Computed values

When Sn2AgSb3 (001) in Cc (terminated by 3 Sb, with 2 Sn beneath) is calculated with r2SCAN+rVV10, the E_vac − E_F is 4.9 eV.